When monoclinic ordered W0.8Mo0.2C (Cm, #8) is calculated with MACE-MPA-0 (machine-learned potential) (remark: without LO-TO splitting), the ω_max(Γ) is 617 1/cm. We ran PBE+U on hexagonal Li8CrO6 (P63cm, #185) and found that its ΔHf is -2.16 eV/atom.